DFT results

[r2SCAN with HSE06 band edges] orthorhombic gold oxide Au₂O₃ (Fdd2), neodymium atom occupying a gold lattice site, host decomposition products as atomic reservoirs: formation energy with Fermi level at valence band top (charge +2) = 1.29 eV, formation energy with Fermi level at valence band top (charge +1) = 1.17 eV, formation energy with Fermi level at valence band top (charge 0) = 1.44 eV